Computed values

1. rhombohedral Na2LiTlCl6 (R3), neutral Cl vacancy (VCl) (site 1 of 2), 40-atom simulation cell: r2SCAN total spin magnetic moment of the cell 1 μ_B, largest single-site spin moment (m_max) 0.278 μ_B
2. rhombohedral InGa6P5As2 (R3m), neutral P vacancy (VP) (site 1 of 5), 42-atom simulation cell: r2SCAN (remark: doubtful: the moment doesn't fit the electron count, so bands are partly filled on this k-mesh) total spin magnetic moment of the cell 0.875 μ_B, largest single-site spin moment (m_max) 0.096 μ_B
3. monoclinic Tl2ReBr6 (C2/m), Te atom occupying a Br lattice site (TeBr) (site 1 of 2), site fraction 1/24: LDA (remark: not the ground state; doubtful: the moment doesn't fit the electron count, so bands are partly filled on this k-mesh) total spin magnetic moment of the cell 10.27 μ_B, largest single-site spin moment (m_max) 2.103 μ_B
4. triclinic CdZn5S2Se4 (P1), Fe atom occupying a Zn lattice site (FeZn) (site 5 of 5), site fraction 1/10: MS-PBEl total spin magnetic moment of the cell 4 μ_B, largest single-site spin moment (m_max) 3.442 μ_B
5. monoclinic CsRbAgSb (P2_1/m), neutral Rb vacancy (VRb), 32-atom simulation cell: PBEsol+D3 (remark: doubtful: the moment doesn't fit the electron count, so bands are partly filled on this k-mesh) total spin magnetic moment of the cell 0.893 μ_B, largest single-site spin moment (m_max) 0.200 μ_B
6. ZnMoO4 (P21/c), Nb substituting for Mo, 1 in 4: PBEsol+U total spin magnetic moment of the cell 1 μ_B, largest single-site spin moment (m_max) 0.214 μ_B
7. tetragonal CsGdTe4 (P4/nbm), neutral Gd self-interstitial (Gd_i), 24-atom simulation cell: PBEsol+SOC (remark: doubtful) total spin magnetic moment of the cell 34.21 μ_B, largest single-site spin moment (m_max) 6.740 μ_B, highest atom-resolved orbital moment mL in absolute value 0.108 μ_B
8. cubic Cu3N, vanadium atom occupying a Cu lattice site, site fraction 1/24: r²SCAN+rVV10 (remark: doubtful: the moment doesn't fit the electron count, so bands are partly filled on this k-mesh) total spin magnetic moment of the cell 2.741 μ_B, largest single-site spin moment (m_max) 1.711 μ_B
9. trigonal Mg2SiO4 (P-3m1), Mn atom occupying a Si lattice site (MnSi), site fraction 1/6: PBEsol+U total spin magnetic moment of the cell 3 μ_B, largest single-site spin moment (m_max) 2.957 μ_B
10. hexagonal BaTiO3 (P63/mmc), Sc substituting for Ti (site 1 of 2), 1 in 6: r2SCAN total spin magnetic moment of the cell 1 μ_B, largest single-site spin moment (m_max) 0.125 μ_B
11. LT-TiPtGe, Te atom occupying a Ge lattice site (TeGe), x_Te = 12.5%: TASK total spin magnetic moment of the cell 2 μ_B, largest single-site spin moment (m_max) 0.302 μ_B
12. Ruddlesden-Popper Ba2ZrO4 (I4/mmm), Bi substituting for Ba, 1 in 10: SCAN+rVV10 total spin magnetic moment of the cell 1 μ_B, largest single-site spin moment (m_max) 0.319 μ_B
13. Pt4Ni (I4/m), neutral Ni vacancy, 30-atom cell: HISS (remark: doubtful: the cells may be in different spin or electronic states, so their differences needn't come from the stated change) total spin magnetic moment of the cell 16.67 μ_B
14. Mg2CoWO6 (R3), Ag substituting for Mg (site 1 of 2), 1 in 8: MS-PBEl total spin magnetic moment of the cell 13 μ_B, largest single-site spin moment (m_max) 2.822 μ_B
15. monoclinic GdNbO4 (C2/c), Eu atom occupying a Gd lattice site (EuGd), site fraction 1/4: PBEsol total spin magnetic moment of the cell 27 μ_B, largest single-site spin moment (m_max) 6.874 μ_B
16. wurtzite BeO, P atom occupying an O lattice site (PO), x_P = 6.25%: r²SCAN-L total spin magnetic moment of the cell 1 μ_B, largest single-site spin moment (m_max) 0.347 μ_B